HfZrCoSi2 (C2/m) by PET-OMat-S (machine-learned potential) => formation energy from the elements -0.88 eV atom⁻¹
C6H5FN2S2 (P21/c, no. 14) by HSE06+D3 => theoretical band gap 3.86 eV
Hg2SO4 (P2/c), -1.2% biaxial strain in the (001) plane by r²SCAN+D3(BJ) => theoretical lowest direct bandgap 3.202 eV
PtN2 (Pa-3, no. 205) by PBEsol => mean atomic volume 9.2 Å³ per atom
CoIn2 (Fddd, no. 70), under 5 GPa pressure by HSE06 => theoretical band gap 0.00 eV
Li3Y3Pd2PtSi3 (Imm2, no. 44) by r²SCAN => mass per unit volume 6.489 g/cc, mean NN distance 2.761 Å, lattice constant a 4.542 Å, b-axis length 13.65 Å, cell parameter along the c axis 6.434 Å, ⟨d⟩ from the Y site to its 8 NNs 2.785 Å
YCuTe2 (P-3m1) by HSE06 => theoretical lowest direct bandgap 1.248 eV
UCo2P2 (P4/nmm) by MACE-MPA-0 (machine-learned potential) => C44 101.8 GPa, Poisson's ratio from the Hill-averaged bulk and shear moduli 0.294, speed of sound (longitudinal, polycrystalline) 5.240 km/s, polycrystalline shear wave velocity 2.831 km/s, θD from elastic constants 392.6 K